DFT results

- B diffusion along the bcc-Mo Σ13 (431)[-111] symmetrical tilt grain boundary: DFT (PBEsol) (remark: the same calculation in r2SCAN missed its lab check) energy of B in the substitutional position above its ground-state configuration there 1.03 eV, excess energy of B on an interstitial site over the most favorable B configuration there 0.00 eV
- B diffusion along the Σ5 (001) twist grain boundary in bcc W: r2SCAN meta-GGA (remark: this method missed its lab check) energy of B in the substitutional position above its ground-state configuration there 1.79 eV, excess energy of B on an interstitial site over the most favorable B configuration there 0.00 eV
- boundary diffusion of B in fcc Cu along the Σ11 (113)[1-10] symmetric tilt boundary: RPBE (remark: the same calculation in r2SCAN missed its lab check) energy of B in the substitutional position above its ground-state configuration there 0.99 eV, excess energy of B on an interstitial site over the most favorable B configuration there 0.00 eV
- intergranular boron diffusion along the Σ3(112)[1-10] symmetrical tilt boundary in fcc rhodium: RPBE (remark: the same calculation in r2SCAN missed its lab check) energy of B in the substitutional position above its ground-state configuration there 1.20 eV, excess energy of B on an interstitial site over the most favorable B configuration there 0.00 eV